Simulation summary

We ran HSE06 on ordered Mg₀.₅Cd₀.₅O (space group I-42d, #122) and found that its magnetic moment is 0.00 μ_B/atom.
We ran r²SCAN on As₄CoFe₄ (space group I4/m, #87) and found that its magnetic moment is 1.29 μ_B/atom.
We ran r²SCAN on Hf22N23 (space group P-3m1) and found that its magnetic moment is 0.00 μ_B/atom.
When As₁₅Ba₇GeKNi₉Ru₃Zn₄ (space group Pmm2, #25) is calculated with r²SCAN, the magnetic moment is 0.02 μ_B/atom.
We ran r²SCAN on Al₂As₄GeZn (space group P-42m, #111) and found that its magnetic moment is 0.00 μ_B/atom.
When Ce5Sn4 (space group P63/mcm) is calculated with r²SCAN, the magnetic moment is 0.70 μ_B/atom.
When chalcopyrite copper aluminum sulfide is calculated with r²SCAN+rVV10, the magnetic moment is 0.00 μ_B/atom.
When Ti3HCl5 (space group Cm) is calculated with rev-vdW-DF2, the magnetic moment is 0.00 μ_B/atom.
When AgCu2TaTe4 (space group P-42m) is calculated with r²SCAN, the magnetic moment is 0.00 μ_B/atom.
When B₃₆CaV₁₇ (space group P6/mmm, #191) is calculated with r²SCAN, the magnetic moment is 0.00 μ_B/atom.
When NiSeSi₃Y₂ (space group Cmcm, #63) is calculated with r²SCAN, the magnetic moment is 0.00 μ_B/atom.
We ran r²SCAN on NaS₃Y₂ (space group Immm, #71) and found that its magnetic moment is 0.00 μ_B/atom.